DFT results

At the HSE level, As substituting for Te (next to 4 Hg) in Mg3Hg2ZnTe6 [P3m1] (1 in 18) shows a calculated max. energy gap near E_F of 0.837 eV and a calculated HOMO-LUMO energy gap ΔE_HL of 0.000 eV.
At the HSE level, the Au-Ag-Ga-Sn compound Au2Ag2GaSn7 [P1] (pair in the far arrangement) (remark: doubtful: it includes the strain energy of another functional's geometry) shows a pair interaction energy (negative = attractive) of -0.041 eV.
According to TPSS, VO2 (vanadium oxide) [Cmcm] has a magnetization M of 0.33 Bohr magnetons per atom.
At the GGA-PBEsol level, Li2SiGe3As6 [P1] shows a bulk elastic modulus of 48 GPa.
According to BEEF-vdW, LiMnIrO6 (lithium manganese iridium oxide) [P312] (remark: doubtful) has a DOS near E_F (about ±0.2 eV) of 0.459 states/eV per atom, a spin polarization ratio near the Fermi energy of -73.16 % and a largest atomic spin magnetic moment of 2.364 Bohr magnetons.
According to GGA-PBEsol, the Cr-Co compound Cr8Co [I4/mmm] has a C13 of 175.9 GPa, a C33 of 477.4 GPa, a C44 of 100.7 GPa, a largest atomic spin magnetic moment of 1.296 Bohr magnetons, a VRH Poisson's ratio of 0.319 and an aggregate compressional wave velocity V_P of 7.321 km s⁻¹.
At the r²SCAN level, HfZr2TaSe8 [P2/m] shows a DOS near E_F (about ±0.4 eV) of 0.293 states/eV per atom.
At the GGA-PBEsol level, neutral antisite Au on the Cu sublattice in Au-Cu-Ga compound Au6Cu2Ga [C2/m] (vs. pure elements, 36 atoms/cell) shows a formation energy E_f of 0.21 eV.
According to r2SCAN+SOC, a neutral Ga monovacancy (8-fold site) in Mg-Ga compound Mg2Ga5 [I4/mmm] (28-atom supercell) has a DOS near E_F (about ±0.4 eV) of 0.287 states/eV per atom.
According to HSE12s, the (10-10) facet of ScHfP2 (scandium hafnium phosphide) [R-3m] (10.6 Å slab) (remark: doubtful: it includes the strain energy of another functional's geometry) has a surface energy σ of 2.16 J/m^2.
According to HSE, a neutral Br monovacancy (3-fold site) in Br6PoRb2 [I4/m] (36-atom supercell) has a calculated HOMO-LUMO energy gap ΔE_HL of 1.463 eV, a net spin magnetic moment per cell of 1 Bohr magnetons and a largest atomic spin magnetic moment of 0.379 Bohr magnetons.
According to r²SCAN, a Cl atom occupying a B lattice site in YRh3B2 (yttrium rhodium boride) [P6/mmm] (1 out of 12) has a DOS near E_F (about ±0.4 eV) of 0.351 states/eV per atom.
According to GGA-PBEsol, the (100) facet of SrPdP (strontium palladium phosphide) [I4_1md] (10.5 Å slab) has a DOS near E_F (about ±0.2 eV) of 0.537 states/eV per atom.
At the r²SCAN level, the (010) facet of BaLaAgS3 (barium lanthanum silver sulfide) [P2_1/m] (6.4 Å slab) shows an IP of 4.40 eV.
At the rVV10 level, an isolated sheet of CdI2O2Pb2 [C2/m] (1 monolayer) shows a calculated minimum direct band gap of 2.496 eV.
According to AM05, the Pd-W-Al compound Pd7WAl16 [Fmmm] (short dopant–dopant distance) has a DOS near E_F (about ±0.4 eV) of 0.387 states/eV per atom.
According to HISS, the (010) surface of TlGaO2 [Ima2] (4.0 Å film) has a conduction band minimum below the vacuum level of 2.71 eV.
At the GGA-PBEsol level, the AsTeU (100) surface [P4/nmm] (4.1 Å slab) shows a mean nearest-neighbour distance of 2.844 Å, a vertical distance between the film's topmost and bottommost nuclei of 2.870 Å and a minimum nearest-neighbour distance of 2.750 Å.
According to optPBE-vdW, PbRhSc3SiY3 [P-6] has a formation enthalpy of -0.62 eV per atom.
According to HISS+SOC, a (001) surface slab of Zr-Ag-Al compound ZrAgAl (approximately 11 Å thick, indexed in the unit cell of the ordered structure) has a work function of 3.87 eV.
At the GGA-PBEsol level, the delafossite O2PdRh (10-10) surface (5.2 Å slab) shows a work function of 5.11 eV.
At the LDA+SOC level, the Cs-K-In compound CsK3In6 [I4mm] shows a formation enthalpy of -0.19 eV per atom.
According to r2SCAN+D3(BJ), Mo3NbS4Se4 [Pmm2] has a DOS near E_F (about ±0.4 eV) of 0.321 states/eV per atom.
At the HSE level, BaInAlTe4 [P4/nbm] shows a calculated band gap E_g of 1.67 eV.
At the r²SCAN level, the (10-10) surface of Ti4Ir3 [P63/m] (12.9 Å film) shows a work function of 3.79 eV.
At the GGA-PBEsol level, Hg2MgSSe2 [P1] shows a calculated band gap E_g of 0.19 eV.
According to GGA-PBEsol, a (10-11) surface slab of Cr-Ru compound Cr8Ru5 (approx. thickness 8 Å, Ta instead of the outermost Cr) has a mean nearest-neighbour distance of 2.380 Å, a height difference Δz between the highest and lowest atoms of 7.641 Å and a substituent–host NN distance in the slab of 2.552 Å.
At the vdW-DF-cx level, B substituting for Si in ilmenite-type ZnSiO3 [R-3] (1 in 8) shows a net spin magnetic moment per cell of 1 Bohr magnetons and a largest atomic spin magnetic moment of 0.208 Bohr magnetons.
According to HSE, the (110) surface of TaMn4Al3 [P4/mmm] (6.3 Å film) has a magnetization M of 1.73 Bohr magnetons per atom.
At the PBEsol+SOC level, a (0001) film of Cr2Mn (about 12 Å thick ({111} on the underlying cubic axes), with Mo for the outermost Cr) shows a work function of 3.82 eV.
At the r²SCAN level, the (010) surface of Na2US3 [C2/m] (5.9 Å film) shows a largest atomic spin magnetic moment of 0.056 Bohr magnetons.
At the GGA-PBEsol level, the LaPSY (11-20) surface [R3m] (10.1 Å slab) shows a surface energy σ of 1.32 J/m^2.